Simulation summary

## Fe4MgSn6 (#121)
DFT (PBEsol) results
lowest optical phonon frequency at Γ (imaginary shown as negative): -119.4 cm^-1